According to r2SCAN+rVV10, Pt3CuSnGe3 (Pm) has a formation energy from the elements of -0.3 eV/atom. At the r2SCANh level, Cr3 Cs2 H12 K1 (No. 53) shows a calculated electronic band gap of 2.9 eV. At the HSE06 level, Co1 Ni1 O3 (No. 146) shows a maximum local moment m_max of 1.64 Bohr magnetons, a net magnetization of 0.27 T and an energy advantage of parallel spin alignment over the best alternative arrangement of 4 meV per magnetic atom. According to r²SCAN, O24 Ru4 Sr8 Te1 W1 (No. 10) has a bulk modulus K of 122 GPa. According to PBEsol, C1 Mn1 Mo1 (No. 43) has a modulus of rigidity of 128 GPa and an elastic modulus of 320 GPa. At the r²SCAN level, ScHf3N5 (Cm) shows a calculated density of 9.38 g/cm^3 and an E_coh per atom of 7.17 eV/atom. At the r²SCAN level, O4 Pt1 Si1 (No. 63) shows a formation energy from the elements of -1.6 eV/atom. According to r²SCAN, Cu1 W1 (No. 129) has a magnetic moment per atom of 0.0 μB per atom. At the r²SCAN level, the (100) surface of TiFeIrSi (F-43m) shows a work function φ of 4.3 eV. At the r²SCAN level, Cu11 O16 V4 (No. 115) shows a V/N of 12 Å³/atom. According to r²SCAN, Ge1 H3 K5 N2 O3 (No. 2) has a formation energy from the elements of -1.1 eV/atom. At the r2SCAN+rVV10 level, Ba2 Be1 O5 Sr2 (No. 19) shows a calculated density of 5.22 g/cm^3, a decomposition energy (negative if stable) of 78 meV atom⁻¹ and an E_coh per atom of 5.55 eV/atom. At the r²SCAN level, the (100) F2 Mg1 Mn2 Na2 P2 surface (No. 64) (remark: may be polar) shows a surface energy γ of 0.9 J/m2. According to r²SCAN, B1 Ga1 (No. 2) has a formation energy from the elements of 0.1 eV/atom. At the r²SCAN level, Ge1 O6 Ru1 Si1 (No. 4) shows a magnetic moment per atom of 0.0 μB per atom. According to r²SCAN, Ba2TiSiP4 (C2) has a V/N of 26 Å³/atom.